Compound & Symmetry & System & Method & Remark & Surface energy [J/m2] \\
\hline
Li5SbTe & P4/mmm & (112) face & r²SCAN+rVV10 & - & 0.55 \\
Ti3BO & P2_1/c & (001) face & r²SCAN & - & 2.17 \\
Al4ZnNb10 & P2/m & (001) face & r²SCAN & - & 2.36 \\
BiAcO2Te & I4mm & (001) face & r²SCAN+rVV10 & may be polar & 0.84 \\
CdSc8In22TcS48 & R3 & (0001) surface & r²SCAN & - & 0.27 \\
LiMg4GaF12 & I41md & (100) surface & r²SCAN & - & 0.75 \\
Ti2Sc2O7 & Fd-3m & (100) face & r²SCAN & perhaps lowered by a distortion & 1.25 \\
GaSeI & R3m & (01-18) face & r²SCAN+D4 & may be polar & 0.36 \\
LaSc3Se6 & P21/m & (10-2) surface & r²SCAN & - & 0.60 \\
SbSI & P-3m1 & (0001) surface & r²SCAN+D4 & - & 0.11 \\
GaIr4Sc5 & P4/m & (121) face & r²SCAN & - & 1.86 \\
ordered Ga0.5Al1.5O3 & Cm & (20-1) face & r²SCAN & - & 1.35 \\
GeF2 & P212121 & (012) surface & r²SCAN+rVV10 & - & 0.26 \\
CoNi16Si7O32 & P-43m & (100) face & r²SCAN+U & - & 1.53 \\
NaZnSnPS & R3m & (10-17) surface & r²SCAN+rVV10 & - & 0.68 \\
Bi2Ge2S7 & P1 & (010) face & r²SCAN+rVV10 & - & 0.22 \\
SrPb2Bi & Cmcm & (061) surface & r²SCAN+rVV10 & perhaps lowered by a distortion & 0.44 \\
ZnMoW2 & P4/nmm & (001) face & r²SCAN & - & 0.92 \\
Hf3PbN2 & P6_3/mmc & (0001) face & r²SCAN & - & 1.07 \\
Al3AgSc & Cmmm & (131) face & r²SCAN & - & 1.08 \\
Y5Ag2Sb & I4/mcm & (102) surface & r²SCAN+rVV10 & - & 1.22 \\
Sn2Sr2BaO7 & P4_2/mnm & (001) face & r²SCAN & - & 0.83 \\
ZrPbCa2O6 & R3 & (10-17) face & r²SCAN & - & 1.06 \\
NbVN3 & Cmcm & (023) surface & r²SCAN & - & 1.52 \\
RuBa2Ge3 & P-62m & (22-41) face & r²SCAN & - & 0.44 \\
ZrSn3O8 & Pmn21 & (001) surface & r²SCAN & - & 1.44 \\
Sn3Ag4YTe8 & R-3m & (01-12) face & r²SCAN & - & 0.31 \\
WTa3Si2 & Fmm2 & (012) face & r²SCAN & - & 3.00 \\
Hf6Ge11 & P1 & (031) face & r²SCAN & - & 1.40 \\
Y2I2Cl & C2/m & (201) surface & r²SCAN+rVV10 & - & 0.16 \\
Zn2Sn3Ta2O13 & P-1 & (011) surface & r²SCAN & may be polar & 1.36 \\
GaBeMg & Pnma & (110) face & r²SCAN & - & 1.03 \\